Computed values

Task: estimate the r2SCAN+rVV10 result for a surface Zr atom (bonded to 5 O, and to 2 F of the adsorbate; 0.7 Å below the adsorbate-free surface's top heavy atom; one of 2 alike) beside reacted F2 (split into 2 × F (on Zr)) on bare monoclinic-phase ZrO₂ (1̄11) substrate (coverage 0.75 per nm²) (remark: other products may be lower).
Answer: shortest bond length Zr-O 1.99 Å, longest bond length Zr-O 2.22 Å, shortest bond length Zr-F (to the adsorbate) 2.36 Å and longest bond length Zr-F (to the adsorbate) 2.45 Å